{"formula": "tetragonal Al2Pt5Y", "sg": "I4/mmm, no. 139", "xc": "r²SCAN", "mass per unit volume [g/cm3]": 14.70, "energy relative to the most stable decomposition products [meV/atom]": -43, "cohesion energy [eV atom⁻¹]": 6.10, "N(E_F) [per eV per atom]": 0.19}
{"formula": "orthorhombic yttrium orthoscandate (YScO3)", "sg": "Ibca, no. 73", "xc": "G0W0 with spin-orbit coupling", "calculated E_g [eV]": 6.23, "experiment": "YScO3 (amorphous): band gap = 6.0 eV (film)"}
{"formula": "tetragonal RbKO2H2", "sg": "I4/m, no. 87", "xc": "HSE", "calculated E_g [eV]": 5.98}
{"formula": "cubic In2Pd", "sg": "Fm-3m, no. 225", "xc": "the relaxation of a second structure type (r2SCAN)", "change in DFT band gap on going to the rutile structure [eV]": 0.00, "volume change on transformation to the rutile structure [%]": 15.2}
{"formula": "tetragonal Pt2MnTi", "sg": "I4/mmm, no. 139", "xc": "r2SCAN, harmonic", "softest optical mode frequency at the Γ point (r2SCAN, negative for an unstable mode) [cm-1]": 91, "frequency of the top phonon branch at Γ at the r2SCAN level, ignoring LO-TO splitting [cm-1]": 260, "lowest cell-doubling phonon frequency (r2SCAN, negative if imaginary) [cm-1]": 67, "max. imag. phonon freq. (r2SCAN, listed as negative, 0 if none) [cm-1]": 0, "highest lattice vibrational frequency from the r2SCAN meta-GGA [cm-1]": 288, "mean vibrational frequency from the r²SCAN functional [cm-1]": 157}
{"formula": "orthorhombic cobalt hydroxide phosphate (Co2(PO4)(OH))", "sg": "Pnnm, no. 58", "xc": "HSE", "mean altermagnetic spin-splitting energy calculated with the HSE06 hybrid functional [eV]": 0.007}
{"formula": "cubic MnPbF6", "sg": "Fm-3m, no. 225", "xc": "r²SCAN", "mean atomic volume [A^3/atom]": 18.9}
{"formula": "monoclinic Hg3Se2S", "sg": "Cc, no. 9", "xc": "r2SCAN+rVV10", "magnetic moment [μB/atom]": 0.00}